Calculated properties

Crystal  Symmetry  System  Method  Remark  Formation energy [eV]
HfCoFeSi<sub>2</sub>  I-4m2  neutral Si antisite on the Co site (Si<sub>Co</sub>), 25 atoms per supercell, pure elements as reference  DFT (r2SCAN)  -  1.84
AuPdZr<sub>4</sub>  P4/mmm  neutral vacant Pd site (Va<sub>Pd</sub>), 24 atoms per supercell, pure elements as reference  PET-MAD-S 1.6 (machine-learned potential)  -  2.28
WTa<sub>2</sub>CN<sub>2</sub>  P3m1  neutral vacant N site (Va<sub>N</sub>) (next to 3 Ta and 3 W), 24 atoms per supercell, pure elements as reference  r2SCAN+rVV10  -  4.87
InAu  P2<sub>1</sub>/m  neutral vacant In site (Va<sub>In</sub>), in the gold-rich limit, using a cell of 24 atoms  MACE-MPA-0 (machine-learned potential)  -  0.49
sodium manganese silicate  Pc  neutral vacant Na site (Va<sub>Na</sub>) (site 2 of 2), 32 atoms per supercell, pure elements as reference  r2SCAN+rVV10  doubtful: it includes the strain energy of another functional's geometry  3.12
Sc4Ru3In  P4/mmm  neutral In vacancy, 32-atom cell, from the pure elements  SevenNet-l3i5 (machine-learned potential)  -  0.87
Bi<sub>2</sub>La<sub>3</sub>Te  P-3m1  neutral Bi antisite on the Te site (Bi<sub>Te</sub>), 24 atoms per supercell, pure elements as reference  DFT (LDA)  doubtful: it includes the strain energy of another functional's geometry  0.96
GaY<sub>6</sub>Te<sub>5</sub>  C2/m  neutral vacant Y site (Va<sub>Y</sub>) (site 2 of 2), 36 atoms per supercell, pure elements as reference  PET-OMAD-S (machine-learned potential)  -  2.11
Sc<sub>2</sub>LuLaSe<sub>6</sub>  P3m1  neutral La antisite on the Sc site (La<sub>Sc</sub>) (site 2 of 2), 30 atoms per supercell, pure elements as reference  DFT (r2SCAN)  doubtful: it includes the strain energy of another functional's geometry  -1.08
Sr4Mg3  P6/mmm  neutral O interstitial, 42-atom cell, Mg-rich  DFT-PBEsol  -  -5.50
Pd<sub>2</sub>PtTe<sub>6</sub>  P-3m1  neutral C in an interstitial position (C<sub>i</sub>), 36 atoms per supercell, pure elements as reference  vdW-DF3-opt1  doubtful: it includes the strain energy of another functional's geometry  3.95
inverse perovskite InLa<sub>3</sub>N  -  neutral vacant La site (Va<sub>La</sub>), 40 atoms per supercell, pure elements as reference  PET-OMat-S (machine-learned potential)  -  1.92